Al0.25Ga0.75N/Si3N4 heterostructure formed on the polar surfaces of Al0.25Ga0.75N, N atom (bonded to 1 H at 1.01 Å, 1 Al at 1.89 Å and 2 Ga at 1.93 to 1.95 Å; 1.0 Å into the Al0.25Ga0.75N from the interface at the N face (000-1) of Al0.25Ga0.75N) in a stack by DFT-HSE06 (remark: one small model of the interface) => q_IAO(N) in the ground state -0.86 e
an extra Ru atom in amorphous HfAl2O5, Fermi level at mid-gap by PBEsol on r²SCAN geometries (remark: not checked against measurements; a learned potential made the glass) => preferred charge state 2 e
W_Nb point defect in R3c LiNbO3, located at the 180° domain wall with wall plane (11-20), the Y wall, charge +1, defect at (0, 0, 0) of the non-polar parent's rhombohedral cell, one defect per 82 Å² of wall by r²SCAN+rVV10 (remark: not checked against measurements) => domain-wall motion barrier without the defect, for the same wall area 0.212 eV
first transition state in the aqueous cleavage of the Si-O bond of Si(CH3)3-OSi(OH)3 (a cluster model of a silylated oxide or low-k film) by OH⁻ with N(CH3)4⁺, 3 further explicit waters, etchant at 1 mol/L, its parts already together, associative path; at this point: Si-O forms by B3LYP-D4/C-PCM => length of the Si–O bond to the leaving group 1.746 Å, absolute value of the imaginary frequency 102 cm-1, Si···O distance for the bond being formed 2.502 Å, entering group–reaction centre–leaving group angle 179 °
β-Si3N4(0001) with 6.0 NH2 and 6.0 NH per nm², reaction N-SiH2I* + N → N-SiHI* + NH (hydrogen abstraction by a radical; following N-H* + SiH2I2 → N-SiH2I* + HI; the grafted Si is bonded to one NH of the surface), 1.50 nm² cell by r²SCAN+rVV10 => position of the slab's highest filled level on the vacuum scale following the reaction and release of any volatile product -4.86 eV, vacuum-referenced LUMO level of the slab after the step and desorption of any gaseous product -2.99 eV, outward dipole moment change Δμ per cell after the reaction step, relative to the surface before it, excluding any gas-phase product -0.05 e Å
amorphous In-Ga-O with In:Ga = 2:1, In atom (neighbours O at 2.06, 2.12, 2.16, 2.19 and 2.20 Å; nearest metal Ga at 2.90 Å; 4.35 Å from the defect) at an O vacancy (charge +1; the missing O was bonded to 2 In and 1 Ga; nearest metals Ga at 1.8 Å, In at 2.2 Å, In at 2.6 Å, In at 3.2 Å and In at 3.4 Å) by LAK on r²SCAN geometries (remark: a learned potential made the glass; it may ionize in a larger cell; this form is never the stable one in HSE06) => s-orbital spin population in the atom's PAW sphere 0.004 electrons, α minus β p-electron population in the atom's PAW sphere 0.003 electrons, d contribution to the atomic spin moment inside the PAW sphere 0.000 electrons
a 3-atom Co cluster on graphene, unreacted with the surface by rev-vdW-DF2 (remark: the same calculation in r2SCAN+rVV10 missed its lab check) => energy of the heaped or upright form less the flat-lying form -0.67 eV
two-atom system of uncharged N and Fe in free space, lowest electronic state found, head-on collision, by centre-of-mass energy by scalar-relativistic r²SCAN (remark: not checked against measurements) => classical turning point at 1000 eV 0.3561 Å, classical turning point at 3000 eV 0.2211 Å
Os (P63/mmc), free-standing 1.51 nm thick (0001) film, 7 atomic layers by RPBE on rescaled r²SCAN geometries (remark: this method missed its lab check on elements' work functions) => workfunction ϕ 5.17 eV
amorphous oxide with a metal composition of In:Ga:Zn = 4:2:3, O atom (bonded to 3 In and 1 Zn; 2.63 Å from the defect) at interstitial H (charge -1; as H on metal; nearest metals In at 1.9 Å, In at 1.9 Å, Ga at 2.8 Å, Ga at 2.9 Å and In at 3.2 Å) by HSE06 on r²SCAN geometries (remark: such values missed their lab check; a learned potential made the glass; usually not the lowest form at this charge) => C_Q (e²qQ/h) of ¹⁷O -1.72 MHz
electron-attachment-induced fragmentation of vapor-phase TiCl3(NSi2H6) into TiCl2(NSi2H6)⁻ and neutral Cl by PBE0-D3(BJ)//ωB97X-D3(BJ) (remark: not checked against measurements) => thermochemical threshold Eth(0 K) 2.21 eV
amorphous InGaZnO4 (cooled at 270 K/ps), O atom (bonded to 1 In, 1 Ga and 2 Zn; 3.77 Å from the defect) at an O vacancy holding one H (charge -1; as H on metal; the missing O was bonded to 2 In and 2 Ga; nearest metals Ga at 1.8 Å, Ga at 2.3 Å, In at 2.5 Å, Zn at 3.4 Å and In at 3.5 Å) by DFT-r2SCAN (remark: not checked against measurements; a learned potential made the glass; the structure isn't a minimum in HSE06; it may ionize in a larger cell; metals trap two of the electrons, and in HSE06 such forms are almost never as stable as charge +1; includes a lasting rearrangement of the glass; without the cell's charged background, about 0.2 eV higher per unit of positive charge; with the core hole its sign may differ) => O 1s binding energy shift without final-state effects, relative to the O average in the defect-free film 0.31 eV, O 1s binding energy shift in the initial-state approximation, relative to the same atom without the defect -0.07 eV
amorphous Ga-Zn-O with Ga:Zn = 1:1, O atom (bonded to 2 Ga and 1 Zn at 1.87 to 1.92 Å), defect-free, quenched sample 2 by HSE06 on r²SCAN geometries (remark: such values missed their lab check; a learned potential made the glass) => C_Q (e²qQ/h) of ¹⁷O 4.53 MHz
amorphous oxide with a metal composition of In:Ga:Zn = 1:3:6, Zn atom (bonded to 4 O; 3.62 Å from the defect) at interstitial H (charge -1; as H on metal; nearest metals Zn at 1.7 Å, In at 1.9 Å, Zn at 2.8 Å, Zn at 2.9 Å and Zn at 3.2 Å) by HSE06 on r²SCAN geometries (remark: such values missed their lab check; a learned potential made the glass; usually not the lowest form at this charge) => electric quadrupole interaction constant C_Q(⁶⁷Zn) -26.4 MHz
acid dissociation [VO(OH)2(H2O)2] ⇌ [VO(OH)3(H2O)]⁻ + H⁺ in water by r²SCAN-D4/SMD//B3LYP-D4 with no outer waters and a literature proton hydration energy (remark: the same calculation in ωB97M-V/SMD missed its lab check; the method's mean absolute error on like measurements is 4.0 log units) => −log Ka at 25 °C 6.3
clean NiAl(110) slab, F atom (bonded to Si, and to Al of the surface; one of 2 alike) of intact adsorbed SiF4, coverage 1.08 per nm² by r²SCAN ΔSCF on r²SCAN+rVV10 geometries (remark: its lab check passed, but had no case like this; partly dissociated, with a bond stretched by over 18%) => F 1s core-level binding energy (CLBE, Fermi-level reference, aligned to one measured peak) 685.06 eV
gaseous Al(CF3)2⁻, singlet, anion of: bis(trifluoromethyl)aluminium by ωB97X-D3(BJ) => ZPVE 0.692 eV
indium arsenide (InAs), point defect Ca_In, charge -1, no free-carrier scattering by PBEsol (partly with r²SCAN force constants) + T-matrix and Boltzmann transport (remark: the same calculation in r2SCAN missed its lab check on dopants that give free carriers; the defect's scattering is probably a little low; the host's gap nearly or wholly closes in this functional) => defect concentration for a 10% reduction in lattice thermal conductivity at 300 K 3.4e+18 per cm³, defect concentration for a 50% reduction in lattice thermal conductivity at 300 K 7.5e+19 per cm³
two-atom system of uncharged Pd and W in free space, lowest electronic state found, relative to the separate atoms by scalar-relativistic LDA (remark: not checked against measurements; lacks spin-orbit coupling, which matters here) => potential energy of interaction with the atoms 1.1 Å apart 141.3 eV, potential energy of interaction with the atoms 1.2 Å apart 85.70 eV, potential energy of interaction with the atoms 1.3 Å apart 51.41 eV, potential energy of interaction with the atoms 1.4 Å apart 30.00 eV, potential energy of interaction with the atoms 1.5 Å apart 16.78 eV, potential energy of interaction with the atoms 1.6 Å apart 8.689 eV
Ge, Sn_Ge-H_i complex, net spin 1 μB at charge 0 and 0 μB at charge -1 by DFT-r2SCAN (remark: one charge is never the lowest (negative U); the carrier changes its orbital on the way; such barriers missed their lab check, and real ones can be far lower) => Marcus barrier for electron capture in charge state 0 0.23 eV, Marcus barrier for hole capture in charge state -1 0.00 eV
gaseous triisobutylaluminium (Al(iBu)3), C atom (bonded to H and 3 C; one of 3 alike), isolated molecule by r²SCAN ΔSCF on r²SCAN+rVV10 geometries (remark: its lab check passed, but lacked some of these elements) => vacuum-referenced C 1s core-level binding energy calibrated against one experimental peak 290.37 eV, C 1s BE shift from C with 4 bonded H neighbors in CH4 vapor -0.47 eV, initial-state contribution to the C 1s core-level shift relative to C bonded to 4 H in gas-phase CH4 0.72 eV, electronic relaxation part of the carbon 1s XPS shift, referenced to C attached to 4 H in CH4 vapour -1.19 eV
corundum (Al2O3), C_O-H_i complex, in its lowest form at each charge by DFT-HSE06 (remark: not checked against measurements) => acceptor level (−/0) above Ev 3.62 eV, pressure dependence of the (0/-1) level above EV, d(ET − EV)/dP 10 meV/GPa, rate of change with pressure of EC − ET for the (0/-1) level 41 meV/GPa
sublimation 1/2 Hf2(C5H12N3)6Cl2(s) → HfC15ClH36N9(g) (C5H12N3 has SMILES CN(C)C(=[N-])N(C)C), molecular crystal, space group P-1, 1 formula unit per primitive cell by rev-vdW-DF2 (remark: this method missed its lab check on differences between like compounds; this functional's sublimation energies depend on the pseudopotentials) => energy of sublimation in the static-lattice approximation 210.0 kJ mol⁻¹, ΔH_subl at 298 K (est., static energy less 2RT) 205.0 kJ mol⁻¹
initially bare Cu(110), after adsorbing 16.7 Br per nm², 0.72 nm² cell by r²SCAN+rVV10 (remark: a rebuilt layer, which a real surface needn't reach; this method missed its lab check on level shifts) => vacuum level relative to the Fermi level 5.89 eV, ΔΦ relative to the unmodified surface 1.35 eV